Computed values

Crystal; Case; Method; Remark; Infrared intensity lost (per cell, as that of one line of the same height) [km/mol]
α-cristobalite SiO2(101) with a single-silanol density of 4.9 nm⁻²; loss peak (mostly the O-H stretch of weakly hydrogen-bonded OH bonded to Hf) in the infrared difference spectrum (after less before, reacting groups only, field normal to the surface, 20 cm-1 line width) of the step O-Hf(C5H5)(OH)2* + H2O → O-Hf(OH)3* + CpH (earlier: HfCp(NMe2)3 binds at O-H and loses NMe2 as HNMe2, then H2O replaces the grafted group's NMe2 with OH, releasing HNMe2 (twice)), 1.6 nm² per periodic cell; r²SCAN+rVV10; "not checked against measurements; the product may have lower forms"; 32